Task: estimate the PET-OMat-S (machine-learned potential) result for Ge3C (P-3m1).
Answer: enthalpy of formation 0.52 eV/atom